The initial uptake of MoO2Cl2 with no inhibitor on bare Mo(110) versus aminated monoclinic HfO2(001), with 3.8 bridging NH2 and 3.8 bridging OH per nm² (precursor gas at 10 Pa) was studied in transition-state theory on rev-vdW-DF2//r2SCAN+rVV10 (no better than guessing on published processes) (remark: this method missed its lab check on sticking probabilities; first steps on ideal surfaces, not a film's selectivity; the slab has a lower form; this approach missed its lab check on selectivity; uptake on Mo(110) may be too high; uptake on nitrided HfO2 may be too high), where its log10 of the uptake rate on Mo(110) over that on nitrided HfO2 (250 °C) equals 0.9.